First-principles data

## C22H32N2NiO10 (P1)
r2SCAN+rVV10 shifted to the HSE06 gap results
n (λ = 589 nm, E at 26° to a): 1.60
n(589 nm) at 32° from the b axis: 1.71
n (λ = 589 nm, E at 35° to c): 1.76

## CrFe2B4 (chromium iron boride) (Immm)
r2SCAN results
intraband plasma frequency: 2.86 eV
rms Fermi velocity ⟨v_F²⟩^(1/2): 2.92 ×10⁵ m/s
λ × ρ0: 19.4 ×10⁻¹⁶ Ω m²
minimum unscreened plasma frequency: 2.26 eV
Drude plasma energy (maximum over directions): 3.46 eV
ρλ product along the best axis: 13.5 ×10⁻¹⁶ Ω m²

## CsYMo2O8 (P2/c)
r2SCAN results
mean Bader basin volume V_Bader of Cs: 36.7 Å³
mean Bader basin volume V_Bader of Y: 12.0 Å³
mean Bader basin volume V_Bader of Mo: 10.0 Å³
mean Bader basin volume V_Bader of O: 15.7 Å³

## TlBa2PuF8 (I-4m2)
r2SCAN+U results
ΔEf: -3.80 eV per atom

## In4Se3 (Pnnm)
r2SCAN+rVV10 results
bulk modulus B0: 34 GPa

## C20H12N6O2 (P21/c)
r2SCAN+rVV10 results
nitrogen 2p occupation number per atom: 3.4
occupied N 2p band centre relative to the VBM: -3.58 eV

## NaMgBeF5 (sodium magnesium beryllium fluoride) (C2/c)
r2SCAN results
average electron effective mass: 0.60 m0

## Ca8Au2Al (C2/m)
r2SCAN results
C_abs/V of a small sphere in water (400–700 nm): 46 μm²/μm³
C_abs/V of a small sphere in water (700–1350 nm): 5.6 μm²/μm³